Task: estimate the PET-OMat-S (machine-learned potential) result for Ti3Cr2MoN6 [P-6].
Answer: B0 248 GPa

Task: estimate the MACE-MPA-0 (machine-learned potential) result for Lu2Si4TaNbO16 [P-4m2].
Answer: B0 203 GPa

Q: What does EAM (force field) give for Ag2Ni5 [C2/m]?
A: The B0 is 121 GPa.

Q: What does MACE-MPA-0 (machine-learned potential) give for ZnCd2Te3 [Cmc21]?
A: The B0 is 38 GPa.

Q: What does MACE-MPA-0 (machine-learned potential) give for Co3Ti3SiGe2 [P-6]?
A: The B0 is 181 GPa.

Q: What does DFT (PBEsol) give for Zn3Hg3STe5 [P3m1]?
A: The B0 is 48 GPa.

Q: What does DFT (PBEsol) give for KCsS3 [Cmc21]?
A: The B0 is 17 GPa.

Q: What does PBE+D3(BJ) give for ZnSiCS [R3m]?
A: The B0 is 69 GPa.

Task: estimate the DFT (PBEsol) result for ordered CdHf0.5Ti0.5O3 [R3].
Answer: B0 179 GPa

Task: estimate the DFT (PBE) result for ordered K0.5Na1.5Te [P-4m2].
Answer: B0 17 GPa

Q: What does DFT (r2SCAN) give for Nb2TaC3 [R32]?
A: The B0 is 287 GPa.

Q: What does PET-OMat-S (machine-learned potential) give for CuCrAsBr [R3m]?
A: The B0 is 51 GPa.